Computed values

ZrMnGe (I4/mmm)
functional: r²SCAN
near-Fermi-level density of states (DOS, window half-width ≈ 0.2 eV): 0.515 states/eV per atom
spin polarization ratio near the Fermi energy: -17.56 %
max. atomic spin moment ms: 3.787 μ_B

InGaAlSb3 (I4mm)
functional: vdW-DF-cx
near-Fermi-level density of states (DOS, window half-width ≈ 0.2 eV): 0.477 states/eV per atom

V2Re2Mo3 (C2/m)
functional: r²SCAN
near-Fermi-level density of states (DOS, window half-width ≈ 0.2 eV): 0.571 states/eV per atom

VRh3 (P63/mmc), in the VCu3 lattice
functional: mBEEF
near-Fermi-level density of states (DOS, window half-width ≈ 0.2 eV): 0.480 states/eV per atom

In3Se (Imm2), in the In3Te lattice
functional: GGA-PBEsol
near-Fermi-level density of states (DOS, window half-width ≈ 0.2 eV): 0.290 states/eV per atom
average Fermi velocity: 8.888 10⁵ m/s

SrAgAl3Ga3 (P4mm), -1.5% biaxial strain in (100), no Poisson relaxation
functional: r²SCAN
near-Fermi-level density of states (DOS, window half-width ≈ 0.2 eV): 0.223 states/eV per atom
strain-induced change in total energy: 4.811 meV per atom
half-trace of the in-plane stress tensor (compression negative): -2.647 GPa

AuCu3-type UPb3 (Pm-3m)
functional: r²SCAN
remark: not the ground state; doubtful: the cell isn't fully relaxed
near-Fermi-level density of states (DOS, window half-width ≈ 0.2 eV): 1.849 states/eV per atom
average Fermi velocity: 1.941 10⁵ m/s
spin polarization ratio near the Fermi energy: 65.87 %
G_VRH: 22.07 GPa
Young's modulus (Voigt–Reuss–Hill average): 60.52 GPa
elastic constant C11: 92.87 GPa

Zr4LiC2Bi (P-6m2)
functional: GGA-PBEsol
near-Fermi-level density of states (DOS, window half-width ≈ 0.2 eV): 0.580 states/eV per atom

NiCu7 (I4/mmm)
functional: SG4
near-Fermi-level density of states (DOS, window half-width ≈ 0.2 eV): 0.388 states/eV per atom
G_VRH: 64.35 GPa
Young's modulus (Voigt–Reuss–Hill average): 171.7 GPa
elastic constant C11: 218.4 GPa
elastic constant C12: 145.0 GPa
elastic constant C13: 153.6 GPa

beta-tungsten monoboride, +2.4% biaxial strain in (001), no Poisson relaxation
functional: N12
near-Fermi-level density of states (DOS, window half-width ≈ 0.2 eV): 0.450 states/eV per atom
average Fermi velocity: 6.060 10⁵ m/s
strain-induced change in total energy: 27.57 meV per atom
half-trace of the in-plane stress tensor (compression negative): 17.00 GPa

MnFePd3Ni3 (C2/m)
functional: HSE
remark: doubtful: the cell isn't fully relaxed
near-Fermi-level density of states (DOS, window half-width ≈ 0.2 eV): 0.244 states/eV per atom
spin polarization ratio near the Fermi energy: -18.80 %
G_VRH: 29.58 GPa
Young's modulus (Voigt–Reuss–Hill average): 79.10 GPa
max. atomic spin moment ms: 4.360 μ_B
ν_VRH: 0.337

Gd3Pt2AuIn3 (P-62m), in the La3Pt2AuIn3 lattice
functional: PBEsol+U
near-Fermi-level density of states (DOS, window half-width ≈ 0.2 eV): 0.628 states/eV per atom
spin polarization ratio near the Fermi energy: -7.58 %
max. atomic spin moment ms: 6.948 μ_B